compound	system	functional	remark	result
a free-standing (201) film of 8 cation layers cut from antipolar orthorhombic (Pbca) Hf0.5Zr0.5O2	indexed on a 10.0 × 5.2 × 5.1 Å cell, Hf and Zr in alternate planes, bare	r2SCAN+rVV10	this method missed its lab check	percent change in the distance between cation planes 1 and 2 with respect to the bulk (counting inward from each surface and averaging the two) -5.2 %; percent change in the distance between cation planes 2 and 3 with respect to the bulk (counting inward from each surface and averaging the two) -0.6 %; percent change in the distance between cation planes 3 and 4 with respect to the bulk (counting inward from each surface and averaging the two) 0.5 %; percent change in the distance between cation planes 4 and 5 with respect to the bulk (counting inward from each surface and averaging the two) -1.3 %
a free-standing (001) film of 2 cation layers cut from polar orthorhombic (Pca21) HfO2	polar axis c, bare, faces named by its polarization as cut	r2SCAN+rVV10	this method missed its lab check; the film left that phase as it relaxed, and what it became depends on the search	Δd_1,2/d_bulk (cation layers counted from the positive-polarization face) 9.3 %